Computed values

Q: What does r2SCAN on r2SCAN+rVV10 geometries give for a free-standing (100) film of 8 cation layers cut from rock salt (Fm-3m) MgO (2×2 cell, with 2 H2O taken up on each face per 35 Å² cell) (remark: the same calculation in r2SCAN+rVV10 missed its lab check)?
A: The specific surface energy (mean of both faces, relative to the crystal and free H2O at 0 K) is 0.45 J m-2 and the ΔE per adsorbed H2O with respect to the clean film (negative when adsorption is favored) is -0.707 eV.

Q: What does HSE06 give for near-interface oxygen vacancy in a-SiO2/a-InGaZnO4, structural model 2 (5.4 Å into the amorphous SiO2 from interface 1, total charge 0, reaction: Si-Si + a free H atom → Si• + H-Si, or a bridge of H) (remark: one path at one site in one model; a doubtful saddle; no saddle lies above both ends; not checked against measurements)?
A: The reverse barrier is 1.07 eV.

Q: What does ωB97M-V//ωB97X-D3(BJ) give for the gas-phase dissociative ionization e⁻ + Ni(CO)3(py) → Ni(CO)2(py) + CO⁺ + 2 e⁻ (py: pyridine) (remark: not checked against measurements)?
A: The E_th (thermochemical, 0 K) is 15.14 eV.

Q: What does r²SCAN give for an O atom (neighbours Zn at 1.90 Å (which has 4 O), Zn at 1.92 Å (3 O), Zn at 2.13 Å (5 O), Zn at 2.16 Å (5 O); 3.42 Å from the defect) at an O vacancy (charge +1; the missing O was bonded to 1 In and 3 Zn; nearest metals Zn at 1.8 Å, Zn at 2.0 Å, Zn at 2.4 Å, In at 2.6 Å and Zn at 3.1 Å) in amorphous In-Zn mixed oxide with a molar In-to-Zn ratio of 1:3 (remark: a learned potential made the glass; it may ionize in a larger cell; this form is never the stable one in HSE06)?
A: The N_s↑ − N_s↓ in the atom's PAW sphere is 0.002 electrons and the atomic p spin population (PAW sphere) is 0.034 electrons.